Crystal  Symmetry  Case  Method  Remark  Result
aqueous Si(OH)₂F-OSiH₃ + HF₂⁻ reaction (Si–O cleavage, SiO₂ cluster model)  -  with 2 extra explicit water molecules and 1 M etchant, via an associative route  ωB97M-V/SMD//B3LYP-D4  this method missed its lab check; the change with temperature is unreliable; rough, as its top isn't a saddle  Gibbs free energy barrier at 80 °C (largest rise from the reactants or any preceding minimum) 39.2 kJ/mol; base-10 logarithm of the per-bond Eyring rate in s⁻¹ at 80 °C and an etchant concentration of 1 mol L⁻¹ 7.1
substitutional Co on the Sc site at the Σ5 (310)[001] symmetric tilt grain boundary in L1₂-ordered Al₃Sc  -  1 solute atom per 1.06 nm²  PBEsol  not checked against measurements; the solute relaxes over 1 Å off that site  ΔE_seg for the lowest-energy segregation site, bulk Al₃Sc substitutional reference (negative = attractive) -1.43 eV
NH₂NH* → NH₂* + NH* on Pt(111)  -  -  rev-vdW-DF2  not checked against measurements  reaction energy with each species adsorbed separately -0.77 eV
zinc-blende cadmium(II) sulfide  -  Ar interstitial, using elemental reference phases for the atomic chemical potentials  r2SCAN with HSE06 band edges  a lower state may be missing; not checked against measurements  defect formation energy with EF halfway between the VBM and CBM 2.87 eV; most stable charge state with the Fermi level at midgap 0.00 e
a shorted capacitor of tetragonal (P4mm) PbZr0.5Ti0.5O3 (001) between Ir-ended IrAl(001) electrodes  -  17 cation planes thick, ending in PbO, ordered alloy, CsCl-type IrAl strained to fit the film, abrupt single-domain model, planes counted from the interface that the polarization points away from  r2SCAN+rVV10  not checked against measurements; the electrode is strained by up to 5.7%  plane-resolved DOS at E = EF in cation plane no. 1 0.13 per eV per cation; plane-resolved DOS at E = EF in cation plane no. 2 0.026 per eV per cation; plane-resolved DOS at E = EF in cation plane no. 3 0.0069 per eV per cation; plane-resolved DOS at E = EF in cation plane no. 4 0.00077 per eV per cation; plane-resolved DOS at E = EF in cation plane no. 5 0.00038 per eV per cation; plane-resolved DOS at E = EF in cation plane no. 6 2.1e-05 per eV per cation
adsorbate-free RuAl(110)  -  ordered monolayer of the phosphonic acid C12H27O3P (R-PO(OH)2 → RPO3H* + ½ H2, R = dodecyl), packing density 3.19 molecules/nm², 2 per supercell  BEEF-vdW on rev-vdW-DF2 geometries  not checked against measurements; r2SCAN+rVV10's magnetism here may be an artefact  monolayer formation energy per molecule from the uncoated substrate and the vapor (negative values favorable) -2.36 eV; work function Φ of the uncoated substrate 4.91 eV
bare α-MoO3(010)  -  ligand transfer O* + PF5 → O-PF4* + F*, which hands F to a top Mo atom (originally bonded to 6 O), 1.29 nm² cell  rev-vdW-DF2//r2SCAN+rVV10  not checked against measurements; the ligand ends on another atom; the slab may be too thin  reaction energy from the separated reactants to the product 0.58 eV
wurtzite AlN  P63mc  C on N's site, charge +5, C relaxed off the site, like an interstitial beside a vacancy, no free-carrier scattering, 1e20 defects/cm³, averaged over directions  r2SCAN + T-matrix and Boltzmann transport  this method missed its lab check on dopants that give free carriers; the defect's scattering is probably a little low  lattice thermal conductivity at 300 K with a boundary scattering length of 20 nm 20.2 W/(m·K); lattice thermal conductivity at 300 K with a boundary scattering length of 100 nm 34.1 W/(m·K); lattice thermal conductivity at 300 K with a boundary scattering length of 1000 nm 54.3 W/(m·K)
Si₂H₆ adsorbed on Si-terminated Mo₃Si(110) precovered with 17.7 F per nm²  -  1.35 nm² surface supercell  rev-vdW-DF2  this method missed its lab check on clean surfaces; the surface itself rearranges; it may split as it lands  E_ads (negative if bound) -0.28 eV
BN  F-43m  interstitial Si, charge +2  HSE06 (partly with r2SCAN force constants) + T-matrix  not checked against measurements; the defect's scattering is probably a little low; a charged defect's resonance can depend on the cell's size; from a small supercell, whose images affect the defect strongly  lowest resonance frequency in phonon scattering from the phase shifts, including broad resonances 4.9 THz
amorphous Ga-Zn-O with Ga:Zn = 1:1  -  O atom (bonded to 1 Ga and 2 Zn; 2.84 Å from the defect) at an O vacancy holding one H (charge -1; as H on metal; the missing O was bonded to 1 Ga and 3 Zn; nearest metals Ga at 1.8 Å, Zn at 2.6 Å, Zn at 2.6 Å, Zn at 2.7 Å and Ga at 2.8 Å)  r2SCAN  not checked against measurements; a learned potential made the glass; metals trap two of the electrons; includes a lasting rearrangement of the glass; without the cell's charged background, about 0.2 eV higher per unit of positive charge; with the core hole its sign may differ  O 1s binding energy shift without final-state effects, relative to the O average in the defect-free film -0.46 eV; defect-induced initial-state shift in the O 1s binding energy of the same atom 0.21 eV
monoclinic zirconium oxide  -  substitutional C on the O site, O site in a shell of 4 Zr, mean radius 2.21 Å, charge states -1 and -2 with net moments of 1 μB and 0 μB respectively  DD-r2SCAN  one charge is never the lowest (negative U)  charge-state transition level (-1/-2) referenced to the VBM 3.25 eV; charge-state transition level (-1/-2) under the CBM 2.76 eV
gaseous GaMe(iBu)  -  name: isobutyl(methyl)gallium  binary-encounter-Bethe (BEB) theory on G0W0 levels//ωB97X-D3(BJ)  not checked against measurements  total electron impact ionisation cross-section at 50 eV 18.2 Å²; total electron impact ionisation cross-section at 70 eV 19.0 Å²; total electron impact ionisation cross-section at 100 eV 18.3 Å²; total electron impact ionisation cross-section at 200 eV 14.5 Å²; total electron impact ionisation cross-section at 500 eV 8.63 Å²; total electron impact ionisation cross-section at 1000 eV 5.31 Å²
borosilicate glass B-O scission by HF (aqueous, cluster model B(OH)₂-OSi(OH)₃)  -  1 additional explicit water molecule(s), etchant 1 mol/L, associative pathway  r2SCAN-D4/SMD//B3LYP-D4  this method missed its lab check  Gibbs free energy change for forming the third intermediate (adduct) from the isolated reactants at 25 °C 34.7 kJ/mol; free energy of the product complex with respect to the isolated reactants at 25 °C 8.1 kJ/mol
Si₃H₈* dissociation to SiH₃SiH₂* and SiH₃* on the Si-terminated TaSi₂(101̄2) surface at a precoverage of 7.9 Br nm⁻²  -  1.53 nm² surface supercell  optB88-vdW//rev-vdW-DF2  the same calculation in rev-vdW-DF2 missed its lab check on clean surfaces' barriers; the layer has a lower arrangement that the search missed; the surface itself rearranges; the layer rearranges into a higher form than its reference, and a lower one may exist; may include a further rebuilding of the surface; only an estimate, as no saddle converged  transition-state energy relative to the gas-phase reactant 2.17 eV
rock-salt magnesia  -  substitutional As on the Mg site, electrically neutral, paramagnetic with 1 unpaired e⁻  PBEsol (partly with r2SCAN force constants) + T-matrix and Boltzmann transport  the same calculation in r2SCAN missed its lab check; leaves out scattering by the defect's spin or reorientation  κph (T = 300 K, n_def = 1 × 10¹⁷ cm⁻³) 54.2 W/(m·K); lattice thermal conductivity (LTC) with 1 × 10^18 defects/cm^3 at T = 300 K 53.8 W/(m·K); lattice thermal conductivity (LTC) with 1 × 10^19 defects/cm^3 at T = 300 K 50.6 W/(m·K); phonon thermal conductivity at 300 K and a defect density of 1 × 10²⁰ cm⁻³ 36.1 W/(m·K); κph (T = 300 K, n_def = 1 × 10²¹ cm⁻³) 14.5 W/(m·K)
amorphous In-Zn-O with In:Zn = 1:1  -  H atom (neighbours Zn at 1.86 Å (which has 3 O), In at 1.91 Å (4 O), Zn at 1.98 Å (3 O); nearest O at 2.81 and 2.83 Å) at an O vacancy holding one H (charge +1; as H on metal; the missing O was bonded to 1 In and 3 Zn; nearest metals In at 1.8 Å, Zn at 2.1 Å, Zn at 2.3 Å, Zn at 3.1 Å and Zn at 3.3 Å)  LAK on r2SCAN geometries  such values missed their lab check, which had only other elements; a learned potential made the glass; includes a lasting rearrangement of the glass; the sign means little, as η is near 1  nuclear quadrupole coupling constant C_Q of ²H -0.031 MHz; EFG asymmetry parameter η 0.91
CH3OH adsorbed on Rh(111) precovered with 11.9 F per nm²  -  1.01 nm² cell  rev-vdW-DF2  -  shortest adsorbate-to-substrate O–Rh bond distance 2.06 Å; longest carbon-hydrogen bond length in the adsorbate 1.10 Å; C–O bond length in the adsorbate 1.45 Å; O–H bond length in the adsorbate 1.01 Å
O vacancy in the near-interface region of SiO₂ on strained Si₀.₇₅Ge₀.₂₅(001) (matched to Si)  -  5.7 Å into the amorphous SiO2 from interface 1, total charge 0, reaction: Si-Si + HCl → Si-Cl + H-Si  RPBE  one path at one site in one model; an end point may not be fully relaxed; may include a change elsewhere in the stack; more than one step, with one saddle converged; not checked against measurements  ETS − E(site⁰) − E(HCl, gas) 2.25 eV
m-HfO₂ (1̄11) slab in vacuum (P21/c, 5 cation layers)  -  4 × (O → NH) per face per cell, cell area 44 Å²  one-shot HSE06 on r2SCAN+rVV10 orbitals and geometries  not checked against measurements; sensitive to the arrangement of H; the k-mesh can miss a band edge  electron affinity E_vac − EC (bulk EC, avg. of both faces) -0.12 eV
α-cristobalite SiO₂(101) with 4.9 Q3 silanols (single Si-OH) per nm²  -  reaction O-GaCl2* + H → O-GaCl* + HCl (ligand's removal by a hydrogen atom; following O-H* + GaCl3 → O-GaCl2* + HCl; the grafted Ga is bonded to one O and one OH of the surface), surface cell area 1.63 nm²  RPBE//r2SCAN+rVV10  not checked against measurements  ΔE‡ (from the adsorbed state) 0.16 eV; transition-state energy relative to the separated reactants 0.22 eV; Ea,rev (from adsorbed products) 0.74 eV; energetic span of the reaction path, desorption included (largest rise from any state to a later one) 0.22 eV
ordered Hf₀.₅Zr₀.₅O₂  Pc  complex formed by substitutional La on the Zr site and substitutional Y on the Hf site, polar orthorhombic phase, Hf and Zr in alternate (001) planes, charge -1, spin 1/2, about C1 symmetry, nucleus: La with 8 O at 2.27 to 2.84 Å, part of the defect, 2.33 Å from the atom with the most spin  HSE06  this charge is never the stable one  Voronoi spin population of the atom 0.030 electrons; l = 0 projected spin population in the atom's PAW sphere 0.003 electrons; PAW-sphere p spin population of the atom 0.019 electrons; d-projected spin magnetization within the atom's PAW sphere 0.006 electrons; f-projected spin magnetization within the atom's PAW sphere 0.004 electrons
clean In-adatom InN(0001)-(2×2) surface  -  reaction GeH4(g) → GeH3* + H* (dissociative adsorption; GeH3 goes to the In rest atom and H to the In adatom) at an adatom and the nearest rest atom (bare In and bare In), surface cell area 1.30 nm²  r2SCAN+rVV10  this method missed its lab check on barriers; its electronic state is in doubt; the path was followed in a higher electronic state  reverse barrier height Eb,rev 1.52 eV
amorphous form of In₂O₃  -  O atom (bonded to 4 In at 2.08 to 2.29 Å) (the higher in coupling of 2 such), quenched structure 6, no defects  r2SCAN  such values missed their lab check; a learned potential made the glass  ¹⁷O quadrupolar coupling constant C_Q 2.28 MHz; EFG asymmetry parameter η 0.87